Calculated properties

## Cu2ZnSnTe2Se2 (No. 42)
r2SCAN+rVV10 results
shear modulus: 24.8 GPa
modulus of elasticity: 65.3 GPa
Poisson's ratio: 0.32
calculated density: 5.91 g/cm³
modulus of hydrostatic compression: 59.9 GPa
A_U: 0.84

## Sc4Ge3 (No. 220)
r2SCAN results
average net Bader charge per Sc atom: 1.51 e
average net Bader charge per Ge atom: -2.02 e

## V6CrFe2 (No. 164)
r2SCAN results
bare intraband plasma frequency ħω_p: 3.98 eV
lowest principal unscreened plasma frequency: 3.85 eV
position of the lowest plasmon resonance: 10.82 eV
plasmonic quality factor −ε_1/ε_2 at 633 nm: 0.05
total solar absorptance of an opaque surface: 36 %
visible light transmission (VLT) through a 10 nm film: 16 %

## CsNaAsH (No. 156)
r2SCAN+rVV10 results
energy offset between the first and second valence bands: 0.00 eV